Simulation summary

ZrTiMo (space group I4mm) was studied in MACE-MPA-0 (machine-learned potential), where its E_f equals -0.03 eV per atom. B₂CTe (space group I-42d) was studied in RPA@r2SCAN, where its E_f equals 0.39 eV per atom.